First-principles data

According to ωB97X-D3(BJ), gaseous Nb(NtBu)(NEt2)2 (name: (tert-butylimido)bis(diethylamido)niobium) has a lowest Hirshfeld spin population on one diethylamido ligand of 0.01 and a highest Hirshfeld spin population on one diethylamido ligand of 0.02.